Calculated properties

| crystal | space group | functional | result |
|---|---|---|---|
| Sr6MgAg5 | Immm, No. 71 | r²SCAN | cell volume per atom 30.7 Å3/atom |
| Mg2Zn6Ga | P-3m1 | r²SCAN | maximum ρλ over the transport axes 16.4 ×10⁻¹⁶ Ω m² |
| RbHSeO4 | P212121 | r2SCAN shifted to the HSE06 gap | RI (long-wavelength limit) 1.59; high-frequency dielectric constant 2.52; index of refraction at 589 nm 1.60; optical anisotropy Δn in the long-wavelength limit 0.020; birefringence (λ = 589 nm) 0.021; Abbe value 58 |
| CrAsSe | Pca21, No. 29 | r²SCAN | magnetic moment on the chromium atom 2.94 μ_B; magnetic moment on the arsenic atom -0.13 μ_B; magnetic moment on the selenium atom -0.07 μ_B |
| Ir3Te2Se6 | R-3, No. 148 | r²SCAN | Drude plasma frequency 2.35 eV; root-mean-square Fermi velocity 3.54 ×10⁵ m/s; figure of merit ρ0λ 33.0 ×10⁻¹⁶ Ω m²; plasma frequency along the direction where it is lowest 1.71 eV; plasma frequency along the direction where it is highest 2.60 eV; resistivity scaling figure of merit ρλ for the best axis 27.3 ×10⁻¹⁶ Ω m² |
| C8H12Cl6N6O2Sn | P-1, No. 2 | r2SCAN+rVV10 | formation enthalpy -0.55 eV/atom |
| Hf3Rh2Ir | P-3m1, No. 164 | r²SCAN | density of states at the Fermi level with spin-orbit coupling 0.80 per eV per atom; cohesive energy including spin-orbit coupling 6.76 eV/atom |
| C14H10Cl2N4 | C2/c, No. 15 | r2SCAN+rVV10 | conduction-band effective mass at 3° from the normal to the (001) plane 2.9 m_e; effective mass of electrons at an angle of 3° to the crystallographic a axis 4.1 m_e; electron mass parallel to the b-axis 46 m_e |
| IrCuSn4 | I41/amd, No. 141 | r²SCAN | n(Ir 5d) per atom summed over filled states 8.2; DOS-weighted average of E − EF over occupied Ir 5d states -3.01 eV; n(Cu 3d) per atom summed over filled states 9.7; DOS-weighted average of E − EF over occupied Cu 3d states -3.80 eV; n(Sn 5s) per atom summed over filled states 1.5; DOS-weighted average of E − EF over occupied Sn 5s states -7.64 eV |
| Cs3Na2PuBr9 | P-3m1 | r2SCAN+rVV10 | formation enthalpy -1.85 eV/atom |
| Ra2BeSb2 | Ibam, No. 72 | r2SCAN+rVV10 | first-neighbor distance r(Be–Sb) 2.63 Å; first-neighbor distance r(Ra–Be) 3.43 Å |
| ScTiRh | P4/nmm, No. 129 | r²SCAN | average partial charge on scandium by Bader partitioning 1.09 e; average partial charge on titanium by Bader partitioning 0.88 e; average partial charge on rhodium by Bader partitioning -1.85 e |